- dissociative (e,2e) ionization of gas-phase InCl<sub>2</sub>(NH<sub>2</sub>) to NH<sub>2</sub>⁺ and neutral InCl<sub>2</sub>: B2GP-PLYP-D3(BJ)//ωB97X-D3(BJ) (remark: not checked against measurements) thermodynamic threshold energy at 0 K 13.96 eV
- gas-phase electron-impact dissociative ionization GeF<sub>4</sub>(PH<sub>3</sub>) + e⁻ → F⁺ + GeF<sub>3</sub>(PH<sub>3</sub>) + 2e⁻: B2GP-PLYP-D3(BJ)//ωB97X-D3(BJ) (remark: not checked against measurements) thermodynamic threshold energy at 0 K 22.47 eV
- electron-attachment-induced cleavage of vapor-phase CoH<sub>2</sub>Cl into neutral CoHCl and the atomic hydrogen anion: CCSD(T)//ωB97X-D3(BJ) (remark: not checked against measurements; some of this molecule's thresholds have a large triples correction; a ground state's spin is unsure; a species has a lower, rearranged form) thermodynamic threshold energy at 0 K 0.31 eV
- capture of a free electron by vapor-phase Sb(CF<sub>3</sub>)<sub>2</sub> with dissociation to Sb(CF<sub>3</sub>)⁻ + CF<sub>3</sub>: ωB97M-V//ωB97X-D3(BJ) (remark: not checked against measurements) thermodynamic threshold energy at 0 K 0.37 eV
- dissociative (e,2e) ionization of gas-phase FeH(CO)<sub>3</sub> to CO⁺ and neutral FeH(CO)<sub>2</sub>: r2SCAN-D4//ωB97X-D3(BJ) (remark: not checked against measurements; a ground state's spin is unsure) thermodynamic threshold energy at 0 K 16.08 eV
- capture of a free electron by vapor-phase SiCl<sub>3</sub>(OCH<sub>2</sub>CF<sub>3</sub>) with dissociation to SiCl<sub>3</sub>⁻ + OCH<sub>2</sub>CF<sub>3</sub>: r2SCAN-D4//ωB97X-D3(BJ) (remark: not checked against measurements) thermodynamic threshold energy at 0 K 1.97 eV
- gas-phase electron-impact dissociative ionization MoCl<sub>4</sub>I + e⁻ → I⁺ + MoCl<sub>4</sub> + 2e⁻: ωB97M-V//ωB97X-D3(BJ) (remark: not checked against measurements; includes a large, rough spin-orbit shift) thermodynamic threshold energy at 0 K 10.67 eV
- gas-phase electron-impact dissociative ionization S(O)H<sub>2</sub> + e⁻ → O⁺ + H<sub>2</sub>S + 2e⁻: ωB97M-V//ωB97X-D3(BJ) (remark: not checked against measurements; unsure, as CCSD(T) disagrees) thermodynamic threshold energy at 0 K 16.53 eV